DFT results

Crystal & Space group & Method & Minimum plasma energy over polarizations [eV] & E_p,mid/E_p,max of the three principal plasma energies & Integrated solar absorptance A_sol of an optically flat surface [%] & Light transmittance τ_v of a layer of thickness 10 nm under daylight illumination [%] & Plasmonic figure of merit −ε′/ε″ at 633 nm & Reflectivity R(λ = 633 nm) [%] \\
\hline
Nb4Ca2SrNaO12 & Pm & r2SCAN & 3.82 & 0.99 & 51 & 96 & 0.30 & 27 \\
ZnCu3Te4 & I-42m & r2SCAN+rVV10 & 3.98 & 0.88 & 38 & 89 & 2.68 & 74 \\